First-principles data

Calculations on PdGa5 (space group I4/mcm, no. 140) with MS1 (remark: doubtful) yield a density of electronic states g(E) within roughly 0.4 eV on either side of the Fermi level of 0.234 states/eV per atom.

With HISS, we obtain for ordered W0.5Mo0.5Rh (space group Pmm2, no. 25) a density of electronic states g(E) within roughly 0.4 eV on either side of the Fermi level of 0.620 states/eV per atom.